Simulation summary

formula  symmetry  system  theory  remark  substitution energy [eV]
MoRu2Ni2  I4mm  tungsten-for-molybdenum substitution (WMo), 1 in 5  r2SCAN+rVV10  -  0.11
LaPd4Se2  P4_2/mnm  sulfur-for-selenium substitution (SSe), 1 in 8  GGA-PBEsol  -  -0.11
Ir2PdSn4  R-3m  lead-for-tin substitution (PbSn) (6-fold site), 1 in 16  r2SCAN+rVV10  -  0.52
Hf5Si3  P63/mcm  Li substituting for Si, 1 in 12  HSE  doubtful: it includes the strain energy of another functional's geometry  3.36
Y3Au7Ga4  P-1  silicon-for-gallium substitution (SiGa) (5-fold site), 1 in 8  r²SCAN  -  0.14
Sc5O2  P-1  V substituting for Sc (site 3 of 3), 1 in 20  MS-B86bl  doubtful: it includes the strain energy of another functional's geometry  1.34
NaHCN2  Pbcm  gallium-for-carbon substitution (GaC), 1 in 8  GGA-PBEsol  -  3.74
chalcopyrite MgSiP2  I-42d  rhodium-for-silicon substitution (RhSi), 1 in 10  GAM  -  1.83